{"compound": "MnNi12In3", "space_group": "P4/mmm", "method": "r2SCAN", "volume [Å³ per atom]": 12.3}